First-principles data

monoclinic hafnium oxide in P21/c, defect pair of Ta on the Hf site and Ca on the Hf site (Ta_Hf–Ca_Hf), charge -2, spin 1/2, about C1 symmetry, nucleus: Hf with 7 O at 2.05 to 2.24 Å, 3.41 Å from the atom with the most spin; PBEsol on HSE06 geometries (remark: hardly checked against measurements for such a metal; the isotropic part lacks core polarization); isotropic ¹⁷⁷Hf hyperfine coupling a 23.2 MHz; axial ¹⁷⁷Hf hyperfine coupling b (A∥ = a + 2b) -0.40 MHz